ZnNiBa<sub>2</sub> [R3m, no. 160], (11-20) surface plane, 6.5 Å thin film
functional: HSE06
electron work function: 2.48 eV

Pt<sub>5</sub>CaSb [P-1, no. 2], neutral vacancy on the Ca sublattice (V<sub>Ca</sub>) (18-fold site), 42-atom supercell
functional: PBEsol
DOS near E<sub>F</sub> (about ±0.4 eV): 0.639 states/eV per atom

CuPd<sub>7</sub>As<sub>2</sub> [I4/mmm, no. 139]
functional: PET-OMAD-S (machine-learned potential)
incompressibility: 164 GPa

Hf<sub>3</sub>S<sub>5</sub>Te [P31m, no. 157], 2D slab, 1 ML
functional: r2SCAN+D3(BJ)
E<sub>f</sub>: -1.66 eV/atom

ordered Sc<sub>0.75</sub>Ga<sub>0.25</sub>N [C2/m, no. 12], (010) surface plane, 4.7 Å thin film
functional: HSE12+SOC
calculated bandgap energy: 1.78 eV

Ga<sub>2</sub>In<sub>2</sub>BAs<sub>5</sub> [I-4m2, no. 119], P replacing As (P<sub>As</sub>) (next to 4 Ga), substituted fraction x = 1/25
functional: PET-MAD-S 1.6 (machine-learned potential)
substitution energy: -0.13 eV

La3AuGa3Ge2 [P-62m], (10-10) surface, 6.3 Å film
functional: HISS
DOS near E<sub>F</sub> (about ±0.2 eV): 0.255 states/eV per atom

Sc4Zr5 [I4/mmm]
functional: PBEsol
lowest optical phonon frequency at Γ (imaginary shown as negative): 88.04 1/cm